Simulation summary

r2SCAN predicts that Mg3Ir2Ga7 [C2/c] has a N_5d(EF) of Ir in states/(eV·Ir atom) of 0.46, a N_4s(EF) of Ga in states/(eV·Ga atom) of 0.061 and a N_4p(EF) of Ga in states/(eV·Ga atom) of 0.33.
r2SCAN predicts that MgHf6In [P4/mmm] has a N_5d(EF) of Hf in states/(eV·Hf atom) of 1.00, a N_5s(EF) of In in states/(eV·In atom) of 0.015 and a N_5p(EF) of In in states/(eV·In atom) of 0.17.
r2SCAN predicts that La2Pd2Pb [P4/mbm] has a N_5d(EF) of La in states/(eV·La atom) of 0.66, a N_4f(EF) of La in states/(eV·La atom) of 0.082, a N_4d(EF) of Pd in states/(eV·Pd atom) of 0.12, a N_6s(EF) of Pb in states/(eV·Pb atom) of 0.025 and a N_6p(EF) of Pb in states/(eV·Pb atom) of 0.44.
r2SCAN gives Sm3Zn11 [Immm] a N_5d(EF) of Sm in states/(eV·Sm atom) of 1.08 and a N_3d(EF) of Zn in states/(eV·Zn atom) of 0.010.
r2SCAN predicts that Ti3Ru4Al [Pmmm] has a N_3d(EF) of Ti in states/(eV·Ti atom) of 0.24, a N_4d(EF) of Ru in states/(eV·Ru atom) of 0.20 and a N_3p(EF) of Al in states/(eV·Al atom) of 0.23.
r2SCAN gives Hf4Ni3Ir [Pm] a N_5d(EF) of Hf in states/(eV·Hf atom) of 0.77, a N_3d(EF) of Ni in states/(eV·Ni atom) of 0.27 and a N_5d(EF) of Ir in states/(eV·Ir atom) of 0.18.
r2SCAN gives AgCu3Cr8Se16 [R3m] a N_4d(EF) of Ag in states/(eV·Ag atom) of 0.17, a N_3d(EF) of Cu in states/(eV·Cu atom) of 0.35, a N_3d(EF) of Cr in states/(eV·Cr atom) of 0.21 and a N_4p(EF) of Se in states/(eV·Se atom) of 0.38.
r2SCAN gives Nb3Ir2In3 [P-62m] a N_4d(EF) of Nb in states/(eV·Nb atom) of 0.89, a N_5d(EF) of Ir in states/(eV·Ir atom) of 0.35, a N_5s(EF) of In in states/(eV·In atom) of 0.037 and a N_5p(EF) of In in states/(eV·In atom) of 0.20.
r2SCAN predicts that MgTi2W [P4/mmm] has a N_3d(EF) of Ti in states/(eV·Ti atom) of 1.14 and a N_5d(EF) of W in states/(eV·W atom) of 0.50.
r2SCAN gives ZrTa2N4 [Cmcm] a N_4d(EF) of Zr in states/(eV·Zr atom) of 0.46, a N_5d(EF) of Ta in states/(eV·Ta atom) of 0.89 and a N_2p(EF) of N in states/(eV·N atom) of 0.16.
r2SCAN gives Hf5Al2C3 [R-3m] a N_5d(EF) of Hf in states/(eV·Hf atom) of 0.37, a N_3p(EF) of Al in states/(eV·Al atom) of 0.14 and a N_2p(EF) of C in states/(eV·C atom) of 0.038.
r2SCAN predicts that Sr8Ga2Ge [C2/m] has a N_4d(EF) of Sr in states/(eV·Sr atom) of 0.37, a N_4s(EF) of Ga in states/(eV·Ga atom) of 0.021, a N_4p(EF) of Ga in states/(eV·Ga atom) of 0.23, a N_4s(EF) of Ge in states/(eV·Ge atom) of 0.016 and a N_4p(EF) of Ge in states/(eV·Ge atom) of 0.20.